Simulation summary

r²SCAN run on ThGeS (space group I4/mmm) finished: ħω_p (intraband, unscreened) = 4.44 eV, minimum unscreened ħω_p over polarizations = 1.24 eV, lowest plasmon energy = 17.48 eV, α_s (opaque sample) = 52 %, T_lum (film thickness 10 nm) = 40 %, energy width ΔE of the hyperbolic window = 0.81 eV
r²SCAN+rVV10 run on tetragonal Sr4YSe5 (space group I4/m) finished: ħω_p (intraband, unscreened) = 2.68 eV, minimum unscreened ħω_p over polarizations = 2.54 eV, lowest plasmon energy = 1.30 eV, above-plasmon transparency window width = 2.15 eV, α_s (opaque sample) = 74 %, T_lum (film thickness 10 nm) = 94 %
r²SCAN run on Hf3ZrN (space group Immm) finished: ħω_p (intraband, unscreened) = 3.29 eV, lowest plasmon energy = 17.05 eV, −ε_1/ε_2 at 633 nm = 0.15, α_s (opaque sample) = 42 %, T_lum (film thickness 10 nm) = 27 %, energy width ΔE of the hyperbolic window = 0.00 eV
r²SCAN run on orthorhombic Cu13Al3 (space group Amm2) finished: ħω_p (intraband, unscreened) = 7.14 eV, minimum unscreened ħω_p over polarizations = 6.87 eV, −ε_1/ε_2 at 633 nm = 2.8, α_s (opaque sample) = 20 %, T_lum (film thickness 10 nm) = 46 %, average interband contribution to Im(ε) in the 800–2500 nm range = 24
r²SCAN run on cubic Ti3PdAl2C (space group Fd-3m) finished: ħω_p (intraband, unscreened) = 1.55 eV, lowest plasmon energy = 17.84 eV, −ε_1/ε_2 at 633 nm = 0.10, α_s (opaque sample) = 46 %, T_lum (film thickness 10 nm) = 30 %, average interband contribution to Im(ε) in the 800–2500 nm range = 41
r²SCAN run on Nb2Ni2Al (space group Cmmm) finished: ħω_p (intraband, unscreened) = 4.63 eV, minimum unscreened ħω_p over polarizations = 3.01 eV, lowest plasmon energy = 16.69 eV, α_s (opaque sample) = 40 %, T_lum (film thickness 10 nm) = 17 %, energy width ΔE of the hyperbolic window = 0.00 eV
r²SCAN run on hexagonal V4GeSiN2 (space group P-6m2) finished: ħω_p (intraband, unscreened) = 3.34 eV, minimum unscreened ħω_p over polarizations = 2.49 eV, lowest plasmon energy = 17.17 eV, −ε_1/ε_2 at 633 nm = 0.36, α_s (opaque sample) = 39 %, T_lum (film thickness 10 nm) = 30 %
r²SCAN run on trigonal SrLaCu2Si2 (space group P-3m1) finished: ħω_p (intraband, unscreened) = 3.43 eV, minimum unscreened ħω_p over polarizations = 0.48 eV, lowest plasmon energy = 12.92 eV, −ε_1/ε_2 at 633 nm = 0.15, α_s (opaque sample) = 47 %, T_lum (film thickness 10 nm) = 47 %
r²SCAN run on hexagonal Sc2Pt7Al12 (space group P-6) finished: ħω_p (intraband, unscreened) = 3.54 eV, minimum unscreened ħω_p over polarizations = 2.83 eV, lowest plasmon energy = 18.54 eV, −ε_1/ε_2 at 633 nm = 0.36, α_s (opaque sample) = 36 %, T_lum (film thickness 10 nm) = 26 %
r²SCAN run on monoclinic Ni2Au2Zn3 (space group C2/m) finished: ħω_p (intraband, unscreened) = 6.04 eV, minimum unscreened ħω_p over polarizations = 5.88 eV, −ε_1/ε_2 at 633 nm = 0.28, α_s (opaque sample) = 34 %, T_lum (film thickness 10 nm) = 27 %, energy width ΔE of the hyperbolic window = 0.00 eV
r²SCAN run on Ba5Ag4Zn (space group P4/mmm) finished: ħω_p (intraband, unscreened) = 3.90 eV, minimum unscreened ħω_p over polarizations = 3.80 eV, lowest plasmon energy = 6.72 eV, α_s (opaque sample) = 47 %, T_lum (film thickness 10 nm) = 45 %, energy width ΔE of the hyperbolic window = 0.00 eV
r²SCAN run on orthorhombic Zr2Pd2Au (space group Cmcm) finished: ħω_p (intraband, unscreened) = 3.38 eV, minimum unscreened ħω_p over polarizations = 3.31 eV, lowest plasmon energy = 11.86 eV, α_s (opaque sample) = 49 %, T_lum (film thickness 10 nm) = 33 %, energy width ΔE of the hyperbolic window = 0.00 eV